Calculated properties

## B2 RuAl, +0.75% biaxial strain in the (110) plane
PET-MAD-S 1.6 (machine-learned potential) results
strain-induced change in total energy: 1.773 meV per atom
half-trace of the in-plane stress tensor (compression negative): 2.797 GPa

## Nb₆As₅P [P6̄2m], on the lattice of Mo6As5P
SCAN results
computed band-gap energy: 0.00 eV

## BaTiP₂O₈ [P3̄m1]
LDA+U results
average volume per atom: 13.5 Å3/atom

## IrPdCuAl [F4̄3m], -1% uniaxial strain along [110]
r2SCAN results
average volume per atom: 13.3 Å3/atom

## Al₂NP [Pmc2₁], -2% biaxial strain in the (010) plane
PBEsol results
lowest optical phonon frequency at Γ (imaginary shown as negative): 130.4 cm^-1
κ_l,avg (300 K): 51.85 W/(m·K)
directionally averaged lattice thermal conductivity at room temperature without isotope scattering: 51.86 W/(m·K)

## Pt4Si3Ge [Pm]
PBEsol results
aggregate compressional wave velocity V_P: 4.672 km/s
polycrystalline transverse sound velocity: 2.332 km/s
Debye temperature Θ_D from the average sound velocity: 314.3 K

## TaZnNi [P6₃/mmc]
PBEsol results
mean density of states in a window of roughly ±0.2 eV centred on E_F: 0.546 states/eV per atom
Hill shear modulus: 56.12 GPa
aggregate Young's modulus Y (VRH): 153.9 GPa
c11: 280.4 GPa
c12: 217.5 GPa
c13: 110.6 GPa

## ordered LiTa₀.₅Nb₀.₅O₃ [Amm2], -0.5% biaxial strain in the (001) plane
PET-OMat-S (machine-learned potential) results
strain-induced change in total energy: 0.320 meV per atom
half-trace of the in-plane stress tensor (compression negative): -0.762 GPa

## HgGaAlS₃Se [P1]
PBEsol results
average volume per atom: 22.9 Å3/atom

## Tl₂PtBr₅Cl [I4mm]
evGW0@r2SCAN results
computed band-gap energy: 3.17 eV

## Fe₂InB₂ [Cmmm], on the lattice of Fe2AlB2
r2SCAN+rVV10 results
net spin moment: 0.58 μB/atom

## Si2N2O [Cmc21], -4.5% biaxial strain in the (010) plane
r2SCAN results
strain-induced change in total energy: 51.56 meV per atom
half-trace of the in-plane stress tensor (compression negative): -15.67 GPa